Calculated properties

At the PBEsol level, the (100) surface of PtNiGe2 in Pmn21 (5.4 Å film) shows a density of states within about 0.4 eV of the Fermi level of 0.533 states/eV per atom.
According to PBEsol, VMn in Pm-3m has a density of states within about 0.4 eV of the Fermi level of 0.536 states/eV per atom.
According to r2SCAN, a N_C center (site 3 of 6) in ZrNb3Si2C6 in P3m1 (site fraction 1/18) (remark: doubtful: the average over energy may be far from the value at the Fermi level itself, and can even change the other way) has a density of states within about 0.4 eV of the Fermi level of 0.272 states/eV per atom.
According to PBEsol, a neutral Pb vacancy in PbCdTe2 in R-3m (28-atom cell) (remark: doubtful) has a density of states within about 0.4 eV of the Fermi level of 0.314 states/eV per atom.